{"formula": "HfZrO4", "sg": "Pc", "case": "point defect F_O, on the O site with 1 Hf + 2 Zr neighbours at a mean 2.11 Å, net spin 1 μB at charge 0 and 0 μB at charge -1", "xc": "DD-r2SCAN", "remark": "a lower electronic state was found; such values missed their lab check", "vertical defect-to-conduction-band transition energy, initial charge -1 [eV]": 1.90}
{"formula": "InGaZnO4", "sg": "P2/m", "case": "Al on Zn's site next to interstitial O, with its cations ordered, net spin 1 μB at charge 0 and 0 μB at charge -1", "xc": "HSE06 hybrid DFT", "remark": "one charge is never the lowest (negative U); such energies were too low in their lab check", "vertical defect-to-conduction-band transition energy, initial charge -1 [eV]": 2.51, "vertical photoluminescence energy for hole capture at charge -1 [eV]": 0.51}
{"formula": "4H-SiC", "sg": "P63mc", "case": "As on Si's site next to P on C's site, on the hexagonal site of C and the quasi-cubic site of Si, net spin 0 μB at charge +2 and 1 μB at charge +1, in a metastable form at charge +2", "xc": "DD-r2SCAN", "remark": "the same atoms are lower as another defect; one charge is never the lowest (negative U); the pair isn't bound at some charges; such values missed their lab check", "vertical defect-to-conduction-band transition energy, initial charge +1 [eV]": 1.66, "vertical photoluminescence energy for hole capture at charge +1 [eV]": 1.85}
{"formula": "rutile (TiO2)", "case": "point defect Ga_Ti, net spin 1 μB at charge 0 and 0 μB at charge -1", "xc": "HSE06 hybrid DFT", "remark": "depends on the cell's size; the host also self-traps holes; such energies were too low in their lab check", "E_abs for hole photoemission to the valence band from q = 0 (vertical) [eV]": 1.74}
{"formula": "monoclinic HfO2", "case": "Ba_Hf-F_O associate, on the O site with 3 Hf neighbours at a mean 2.08 Å, net spin 1 μB at charge 0 and 0 μB at charge -1", "xc": "r2SCAN meta-GGA", "remark": "one charge is never the lowest (negative U); the host also self-traps holes; such energies were too low in their lab check", "E_abs for hole photoemission to the valence band from q = 0 (vertical) [eV]": 2.16}
{"formula": "bixbyite In2O3", "sg": "Ia-3", "case": "point defect C_O, net spin 0 μB at charge +6 and 1 μB at charge +5", "xc": "HSE06 hybrid DFT", "remark": "it has rearranged away from the named sites; one charge is never the lowest (negative U); an unsure charge correction; such energies were too low in their lab check", "vertical defect-to-conduction-band transition energy, initial charge +5 [eV]": 1.74}
{"formula": "baddeleyite (ZrO2)", "case": "point defect Cl_O, on the O site with 3 Zr neighbours at a mean 2.09 Å, net spin 1 μB at charge +2 and 0 μB at charge +1", "xc": "r2SCAN meta-GGA", "remark": "one charge is never the lowest (negative U); one charge would lose its carrier to a band; the host also self-traps holes; such energies were too low in their lab check", "E_abs for hole photoemission to the valence band from q = +2 (vertical) [eV]": 0.81}
{"formula": "Ge-I", "case": "Bi_Ge-O_i associate, net spin 1 μB at charge 0 and 0 μB at charge -1", "xc": "DD-r2SCAN", "remark": "one charge is never the lowest (negative U); the pair isn't bound at some charges; such values missed their lab check", "vertical defect-to-conduction-band transition energy, initial charge -1 [eV]": 0.59, "vertical photoluminescence energy for hole capture at charge -1 [eV]": 0.11}
{"formula": "low quartz (SiO2)", "case": "V_Si-H_i associate, net spin 0 μB at charge -1 and 1 μB at charge -2", "xc": "HSE06 hybrid DFT", "remark": "a lower electronic state was found; one charge is never the lowest (negative U); such energies were too low in their lab check", "vertical defect-to-conduction-band transition energy, initial charge -2 [eV]": 6.34, "vertical photoluminescence energy for hole capture at charge -2 [eV]": 1.48}
{"formula": "wurtzite AlN", "sg": "P63mc", "case": "O on N's site, net spin 0 μB at charge +1 and 1 μB at charge 0", "xc": "r2SCAN meta-GGA", "remark": "one charge is never the lowest (negative U); such energies were too low in their lab check", "vertical defect-to-conduction-band transition energy, initial charge 0 [eV]": 1.80, "vertical photoluminescence energy for hole capture at charge 0 [eV]": 3.11}
{"formula": "hexagonal La2O3", "sg": "P-3m1", "case": "point defect Ni_La, net spin 1 μB at charge -2 and 0 μB at charge -3", "xc": "r2SCAN meta-GGA", "remark": "it has rearranged away from the named sites; such energies were too low in their lab check", "vertical defect-to-conduction-band transition energy, initial charge -3 [eV]": 2.02}
{"formula": "cubic Y2O3", "sg": "Ia-3", "case": "point defect Cl_O, net spin 0 μB at charge +1 and 1 μB at charge 0", "xc": "r2SCAN meta-GGA", "remark": "such energies were too low in their lab check", "vertical defect-to-conduction-band transition energy, initial charge 0 [eV]": 1.82}
{"formula": "B4 ZnO", "case": "Cu_Zn-V_O associate, net spin 0 μB at charge +1 and 1 μB at charge 0", "xc": "DD-r2SCAN", "remark": "a lower electronic state was found; one charge is never the lowest (negative U); such values missed their lab check", "vertical defect-to-conduction-band transition energy, initial charge 0 [eV]": 3.34}